{"formula": "V3Ta2Si", "sg": "No. 194", "xc": "r2SCAN, with independent particles", "film's extinction coefficient k at 193 nm": 2.52, "film's refractive index n at 193 nm": 1.46}
{"formula": "MgLaCa", "sg": "No. 129", "xc": "r2SCAN+rVV10", "formation energy [eV per atom]": -0.1}
{"formula": "Ni2B", "sg": "I4/mcm", "case": "(111) surface, no spin", "xc": "r2SCAN", "work function [eV]": 5.0}
{"formula": "BiRhCa", "sg": "No. 62", "xc": "Meep, on r2SCAN+rVV10", "wire-grid extinction ratio at 193 nm [dB]": 23.4, "wire-grid transmittance at 193 nm [%]": 28}
{"formula": "stannite Cu2ZnSiTe4", "sg": "I-42m", "xc": "Boltzmann equation in r2SCAN", "share of the lattice thermal conductivity that is tunnelling between modes at 300 K by the Boltzmann equation in r2SCAN [%]": 1.00, "ratio of the best direction's lattice thermal conductivity to the worst's at 300 K by the Boltzmann equation in r2SCAN": 1.26, "lattice thermal conductivity in its worst direction at 300 K by the Boltzmann equation in r2SCAN [W/(m K)]": 7.30, "mean width of the phonons, as a share of their frequency, at 300 K by the Boltzmann equation in r2SCAN [%]": 1.00, "mean lattice thermal conductivity in r2SCAN at 300 K [W/(m K)]": 8.6}
{"formula": "Cu2Te3", "sg": "Pmma", "case": "wavelength: 633, thickness: 10", "xc": "r2SCAN", "least plasma energy over polarisations [eV]": 2.92, "ratio of the second-greatest to the greatest of the three principal plasma energies": 0.75, "reflectance at 633 nm [%]": 40, "plasmonic quality −ε1/ε2 at 633 nm": 0.00, "lightness L*": 69, "redness a*": -5}
{"formula": "TiMn2O4", "sg": "No. 74", "xc": "r2SCAN+U", "net magnetic moment [μB per atom]": 0.0, "expt.": "TiMn2O4 (inverse spinel, Fd-3m): saturation moment per atom 0.071 μB (0 K)"}
{"formula": "In2Ba3P4", "sg": "No. 15", "xc": "Boltzmann equation in r2SCAN", "share of the lattice thermal conductivity that is tunnelling between modes at 300 K by the Boltzmann equation in r2SCAN [%]": 9.61, "ratio of the lattice thermal conductivity in r2SCAN at 300 K in the best direction to that in the worst": 1.21, "lattice thermal conductivity in r2SCAN at 300 K in the worst direction [W/(m K)]": 1.21, "mean width of the phonons, as a share of their frequency, in r2SCAN at 300 K [%]": 2.2, "mean lattice thermal conductivity at 300 K by the Boltzmann equation in r2SCAN [W/(m K)]": 1.37}
{"formula": "Al2Ag2SeS3", "sg": "No. 5", "xc": "r2SCAN", "density [g/cm³]": 4.20, "energy above competing phases [meV/atom]": 3, "cohesive energy [eV/atom]": 3.90}
{"formula": "Au3Nb", "sg": "No. 123", "xc": "r2SCAN+rVV10", "shear modulus [GPa]": 45, "Young's modulus [GPa]": 124}
{"formula": "In2La4O", "sg": "No. 139", "case": "(112) face", "xc": "r2SCAN", "surface energy [J/m²]": 0.8}
{"formula": "Fe6LiGe6", "sg": "No. 191", "xc": "r2SCAN", "density [g/cm³]": 7.31, "energy above competing phases [meV/atom]": 3, "cohesive energy [eV/atom]": 4.16, "states at Fermi level [per eV per atom]": 0.41, "expt.": "Fe6LiGe6 (hexagonal, P6/mmm): density 7.21 g/cm³ (directly measured, not X-ray density)"}